Computed values

Calculations on the gas-phase dissociation CFClI2 → CFClI + I with CCSD(T)//ωB97X-D3(BJ) (remark: not checked against measurements) yield a bond dissociation energy at 0 K of 1.82 eV.

Calculations on an O atom (of a hydroxyl; neighbours In at 2.27 Å (which has 6 O), In at 2.33 Å (6 O); H at 0.978 Å; 0.98 Å from the defect) at interstitial H (charge +1; as a hydroxyl; nearest metals In at 2.6 Å, In at 2.8 Å, In at 2.9 Å, In at 3.2 Å and In at 3.3 Å) in In2O3 in the amorphous phase with r2SCAN with half a core hole (remark: such values missed their lab check; a learned potential made the glass) yield a shift of the onset of the O K-edge absorption (relative to the same atom without the defect) of 2.29 eV and a shift of the centroid of the O K-edge absorption (relative to the same atom without the defect) of 1.15 eV.

With transition-state theory on optB88-vdW//r2SCAN+rVV10, we obtain for the reaction [C2H3O2]* + Hf(OtBu)4 → OtBu* + [C2H3O2]Hf(OtBu)3 (Hf(OtBu)4 = tetrakis(tert-butoxo)hafnium) at a full inhibitor layer of acetic acid (bound by AcOH + OH* → C2H3O2* + H2O; 3.4 per nm²), less one molecule per cell, on a-SiO2 with an OH site density of 4.1 sites/nm² (in-plane cell area 1.45 nm², pressure of the gas 10 Pa) (remark: not checked against measurements; one patch of a glass that a learned potential made; the slab has a lower form; with estimated vibrations) a log10 of the net rate per site in s⁻¹, ignoring competing reactions (150 °C) of 0.1, a log10 of the net rate per site in s⁻¹, ignoring competing reactions (250 °C) of -1.1 and a log10 of the net rate per site in s⁻¹, ignoring competing reactions (350 °C) of -1.9.

Calculations on a surface Ru atom (bonded to 9 Ru, and to C and O of the adsorbate; 0.1 Å above the adsorbate-free surface's top heavy atom) beside intact adsorbed acetone on bare Ru(0001) slab (adsorbate coverage of 0.99 per nm²) with r2SCAN on r2SCAN+rVV10 geometries yield a Bader charge of Ru (ground state) of 0.15 e and a Bader charge of Ru (with the core hole, counting its charge) of -0.16 e.

With r2SCAN + Boltzmann transport with a constant mean free path, we obtain for SrIn4 (space group I4/mmm) (r2SCAN structure) (remark: this method missed its lab check; the bands' parts of the mean Hall coefficient nearly cancel, so unequal scattering could change even its sign; so anisotropic that a polycrystal's value can lie far from the mean) an apparent carrier density from the size of the mean Hall coefficient at 295 K of 0.710 ×10²² cm⁻³ and a Hall mobility at 295 K per nm of mean free path of 3.04 cm²/(V s).

With HSE06+rVV10 on r2SCAN+rVV10 geometries, we obtain for Au adatom on a free-standing 1H-WS2 monolayer with two neighbouring V_S2 column vacancies, top and bottom S missing in each (remark: the same calculation in r2SCAN+rVV10 missed its lab check) an energy relative to the free atom (at the transition state for passing through) of -0.39 eV and an energy relative to an adatom on the pristine sheet (at the transition state for passing through) of 0.34 eV.

With r2SCAN+rVV10 with PBEsol's Born charges and ε∞, we obtain for Ba-doped SrTiO3 perovskite (3 Ba replacing Sr per 4 f.u.) (lowest arrangement found, (001) film at +2% biaxial strain, space group Pmm2, pseudocubic axes a ≤ b, single domain at 0 K and fixed strain) (remark: this method missed its lab check; for one orientation of the dopants; the cell is polar, so this may be a frozen ferroelectric's response; omits the quantum motion that keeps real SrTiO3 non-polar) a lowest principal static permittivity of 23.5, a middle principal static permittivity of 43.3 and a highest principal static permittivity of 118.

Calculations on a ~10 Å melt-quenched W5Si3 barrier between hcp Ru(0001) contacts (minimum-energy sample out of 3 small ones, bottom layer first, close-packed directions ∥) with r²SCAN (remark: a learned potential made the glass) yield a mean Bader charge of the interlayer's Si atoms of -0.06 e and a mean Bader charge of the interlayer's W atoms of 0.22 e.

Calculations on a Ga atom (bonded to 5 O; 3.72 Å from the defect) at an O vacancy holding two H (charge +2; as one H on metal and a hydroxyl; the missing O was bonded to 1 In and 2 Ga; nearest metals Ga at 1.8 Å, In at 2.1 Å, Ga at 2.2 Å, In at 3.3 Å and Ga at 3.6 Å) in amorphous In-Ga oxide (In:Ga = 1:2) with r²SCAN (remark: such values missed their lab check; a learned potential made the glass; the structure isn't a minimum in HSE06) yield a quadrupole coupling C_Q of ⁷¹Ga of 10.9 MHz and a field-gradient asymmetry η of 0.70.

Calculations on Ge (Fd-3m) with Ga on 0.781% of the Ge sites (3.4×10²⁰ cm⁻³) (periodic array of neutral dopants, at the undoped r2SCAN lattice, no spin-orbit coupling, conduction band edge taken at L) with LAK on r2SCAN geometries (remark: not checked against measurements) yield a dopant scattering potential for holes (rms matrix element times cell volume, between states 0.48 Å⁻¹ apart and 0.28 eV from the band edge) of 51 eV Å³.

Calculations on a Zn atom (bonded to 4 O at 1.92 to 2.04 Å) in amorphous phase of InGaZnO4 (3 K/ps quench) (defect-free quenched configuration #3) with HSE06 on r2SCAN geometries (remark: such values missed their lab check; a learned potential made the glass) yield a quadrupole coupling C_Q of ⁶⁷Zn of -24.6 MHz.

Calculations on interstitial Cl in C (space group Fd-3m) (in the lowest form on its migration path) with GGA-PBEsol (remark: the same calculation in r2SCAN missed its lab check) yield a relaxation volume (charge +1, Fermi level at the valence band top) of 17.8 Å³ and a relaxation volume (charge +1, Fermi level at the conduction band bottom) of 18.6 Å³.

Calculations on the gas-phase dissociation HfCp2H⁻ → HfCp2⁻ + H with ωB97M-V//ωB97X-D3(BJ) (remark: not checked against measurements; a ground state's spin is unsure; more diffuse functions might bind the anion more) yield a dissociation energy at 0 K of 3.45 eV.

With PBEsol on r2SCAN geometries, we obtain for vacancy-assisted W migration in hexagonal VN (vanadium(III) nitride) (space group P-6m2, no. 187) (occupying the V lattice site, associated with a missing V atom) (remark: not checked against measurements) a solute-vacancy binding energy (positive if they attract) of 0.52 eV.

With LAK with a full core hole on r2SCAN geometries, we obtain for an O atom (neighbours Ga at 1.82 Å (which has 4 O), Zn at 1.95 Å (4 O), Zn at 1.99 Å (4 O); 2.77 Å from the defect) at an O vacancy (charge +2; the missing O was bonded to 1 In, 2 Ga and 1 Zn; nearest metals Zn at 2.3 Å, In at 2.6 Å, Ga at 2.8 Å, Ga at 2.9 Å and Ga at 3.1 Å) in amorphous In-Ga-Zn oxide (In:Ga:Zn = 1:3:6) (remark: such values missed their lab check; a learned potential made the glass) a shift of the onset of the O K-edge absorption (relative to the same atom without the defect) of -0.46 eV and a shift of the centroid of the O K-edge absorption (relative to the same atom without the defect) of -0.40 eV.

Calculations on antipolar orthorhombic (Pbca) HfO2 doped with 6.25 cat.% Ti (coherent with the (111) plane of the polar phase at +3% biaxial strain, in its own most stable orientation, one SQS supercell (Hf30Ti2O64)) with r²SCAN (remark: not checked against measurements) yield a shortest edge of the pseudocubic cell of 5.063 Å, a middle edge of the pseudocubic cell of 5.108 Å and a longest edge of the pseudocubic cell of 5.288 Å.